Calculated properties

compound & symmetry & case & method & remark & result & experiment \\
\hline
BaPbHf2O6 & Pmm2 & - & MACE-MPA-0 (machine-learned potential) & - & lowest optical phonon at the zone centre (negative if imaginary) 28.83 cm⁻¹ & - \\
TiO$_{2}$ & P3$_{1}$21 & +1.5% uniaxial deformation along [0001] & SCAN & doubtful: it includes the strain energy of another functional's geometry & energy relative to the unstrained cell 1.394 meV/atom & - \\
InBiS$_{2}$ & P3m1 & - & PET-OMAD-S (machine-learned potential) & - & lowest optical phonon at the zone centre (negative if imaginary) 30.98 cm⁻¹ & - \\
R8 Sn & R-3 & - & DFT (PBEsol) & - & density 6.525 g/cm³; mean distance to the nearest neighbour 2.847 Å; lattice constant a 11.28 Å; lattice constant c 6.586 Å; mean distance from the Sn site to its 4 nearest neighbours 2.873 Å & Sn (I41/amd): density 7.2984 g/cm³ (293 K) \\